1. OH-terminated amorphous SiO₂ (4.1 OH nm⁻²), band of the Si-O stretch of OH bonded to Si (mixed with the motion of the slab's own bonds; one mode per cell) at the reacting site after the step O-H* + (O)2HfCl2* → (O)3HfCl* + HCl (earlier: HfCl4 binds at O-H and loses Cl as HCl, then the grafted group loses Cl as HCl to another O-H), supercell cross-section 1.5 nm²: r2SCAN+rVV10 (remark: not checked against measurements; one small patch, and a learned potential made the glass; the product may have lower forms) integrated IR absorption intensity per cell, polarised along the surface normal 26 km/mol
2. Si(100)-(2×1), with one OH and one H on each dimer, and every OH on the same side of the row, band of the O-H stretch of OH bonded to Si (2 modes per cell) at the reacting site before the step O-H* + Hf(NEtMe)4 → O-Hf(NEtMe)3* + HNEtMe, 1.2 nm² cell: rev-vdW-DF2 (remark: not checked against measurements) integrated IR absorption intensity per cell, polarised along the surface normal 35 km/mol